[DFT-r2SCAN] NaLuRhSb (#111): heat of formation = -0.50 eV per atom
[MACE-MPA-0 (machine-learned potential)] MgNiN (P4/mmm): heat of formation = -0.39 eV per atom
[DFT-r2SCAN] Sc6C3N2 (#166): heat of formation = -1.02 eV per atom
[B3LYP] chalcopyrite copper aluminium ditelluride, biaxial ε∥ = -1.5%, (001) plane: calculated Eg (direct) = 2.589 eV; vs expt.: unstrained CuAlTe2 (chalcopyrite, I-42d): band gap = 2.06 eV (300 K)